Calculated properties

Ta3WN4 [P-6m2], spin-orbit: if heavy | the Boltzmann equation for a metal (r2SCAN, scaled by Ziman's formula, with PBEsol's spin-orbit correction) | phonon-limited electrical resistivity at 77 K from the Ziman formula: 1.61 μΩ·cm
HfZr2B6 [R-3m], spin-orbit: if heavy | the Boltzmann equation for a metal (r2SCAN, scaled by Ziman's formula, with PBEsol's spin-orbit correction) | phonon-limited electrical resistivity at 77 K from the Ziman formula: 0.33 μΩ·cm
ordered Hf0.5Ti0.5Ru [Fm-3m], spin-orbit: if heavy | the Boltzmann equation for a metal (r2SCAN, scaled by Ziman's formula, with PBEsol's spin-orbit correction) | phonon-limited electrical resistivity at 77 K from the Ziman formula: 0.95 μΩ·cm
Ta3Os [P4/mmm], spin-orbit: if heavy | the Boltzmann equation for a metal (r2SCAN, scaled by Ziman's formula, with PBEsol's spin-orbit correction) | phonon-limited electrical resistivity at 77 K from the Ziman formula: 1.20 μΩ·cm